{"compound": "AuCuSn2", "space_group": "P-3m1", "system": "(11-20) surface, 4.3 Å film", "method": "GGA-PBEsol", "electronic density of states near the Fermi level (within about 0.2 eV) [states/eV per atom]": 0.602}